Calculated properties

crystal; space group; method; result
CaIrCu; Imma; r2SCAN; average vacancy-set energy 1.28 eV
kesterite Cu₂ZnSiTe₄; -; r2SCAN; total magnetic moment per atom 0.00 Bohr magnetons per atom
Na₆Cd₇S₁₀; Cm; r²SCAN+rVV10; formation energy from the elements -0.99 eV atom⁻¹
Ba₃O(001) surface; Cmme; LDA; electron work function 2.51 eV